Within r2SCAN, KGd2AgS4 [Cmcm] is found to have a mass per unit volume of 4.99 g/cm^3, an E_hull (compound itself excluded from the hull) of 9 meV per atom and an E_coh of 4.78 eV/atom. Experimentally, Ge(SO4)2 (phase not stated) has a density of 3.92 g/cm³. Ge(SO4)2 [C2/c] was studied in r2SCAN+rVV10, where its mass per unit volume equals 3.11 g/cm^3, its E_hull (compound itself excluded from the hull) equals 67 meV per atom and its E_coh equals 4.37 eV/atom. Within r2SCAN+rVV10, monoclinic LiCu5I6 [C2, no. 5] is found to have a mass per unit volume of 5.47 g/cm^3, an E_hull (compound itself excluded from the hull) of 31 meV per atom and an E_coh of 2.92 eV/atom. When Na3AlAs2 (Ibam) is measured, the density is 2.8 g/cm³ (orthorhombic, calculated from lattice parameters, X-ray). Within r2SCAN, orthorhombic Na3AlAs2 [Ibam, no. 72] is found to have a mass per unit volume of 2.82 g/cm^3, an E_hull (compound itself excluded from the hull) of -42 meV per atom and an E_coh of 2.76 eV/atom. orthorhombic UWO5 [Pcca, no. 54] was studied in r2SCAN, where its mass per unit volume equals 8.41 g/cm^3, its E_hull (compound itself excluded from the hull) equals 4 meV per atom and its E_coh equals 6.85 eV/atom. Within r2SCAN, cubic Mn3Co4Ge [Im-3m, no. 229] is found to have a mass per unit volume of 8.53 g/cm^3, an E_hull (compound itself excluded from the hull) of 48 meV per atom, an E_coh of 4.24 eV/atom and a N(EF) of 0.46 per eV per atom. Na3NdBr6 [R-3] was studied in r2SCAN+rVV10, where its mass per unit volume equals 3.69 g/cm^3 and its E_hull (compound itself excluded from the hull) equals 39 meV per atom. monoclinic Sc2Hf3N4 [C2/m, no. 12] was studied in r2SCAN, where its mass per unit volume equals 9.82 g/cm^3, its E_hull (compound itself excluded from the hull) equals 79 meV per atom, its E_coh equals 6.96 eV/atom and its N(EF) equals 0.34 per eV per atom. rhombohedral SmSc(BO3)2 [R-3, no. 148] was studied in HSE06, where its mass per unit volume equals 4.60 g/cm^3 and its E_hull (compound itself excluded from the hull) equals 17 meV per atom. Within r2SCAN, orthorhombic scandium digermanide [Cmmm, no. 65] is found to have a mass per unit volume of 5.54 g/cm^3, an E_hull (compound itself excluded from the hull) of 151 meV per atom, an E_coh of 4.37 eV/atom and a N(EF) of 0.37 per eV per atom. monoclinic PZT 60/40 [Cm, no. 8] was studied in r2SCAN, where its mass per unit volume equals 7.89 g/cm^3, its E_hull (compound itself excluded from the hull) equals 31 meV per atom and its E_coh equals 5.94 eV/atom. orthorhombic La3RhSe2 [Immm, no. 71] was studied in r2SCAN, where its mass per unit volume equals 6.62 g/cm^3, its E_hull (compound itself excluded from the hull) equals 40 meV per atom, its E_coh equals 5.45 eV/atom and its N(EF) equals 0.83 per eV per atom. monoclinic Cu2ZnGeTeS3 [Cm, no. 8] was studied in r2SCAN, where its mass per unit volume equals 4.96 g/cm^3, its E_hull (compound itself excluded from the hull) equals 52 meV per atom and its E_coh equals 3.47 eV/atom. Within r2SCAN, rhombohedral erbium aluminium borate [R32, no. 155] is found to have a mass per unit volume of 4.50 g/cm^3 and an E_hull (compound itself excluded from the hull) of -16 meV per atom. rhombohedral ErSiO [R-3m, no. 166] was studied in r2SCAN+rVV10, where its mass per unit volume equals 7.07 g/cm^3 and its E_hull (compound itself excluded from the hull) equals -6 meV per atom. orthorhombic YSbSe3 [Pnma, no. 62] was studied in r2SCAN+rVV10, where its mass per unit volume equals 5.70 g/cm^3, its E_hull (compound itself excluded from the hull) equals 27 meV per atom and its E_coh equals 4.25 eV/atom.